Simulation summary

Bi₂HfZr₆ [P6̄2m] | r²SCAN | magnitude of e²qQ/h at the Bi site: 76.4 MHz | highest pure quadrupole resonance frequency of bismuth: 12.7 MHz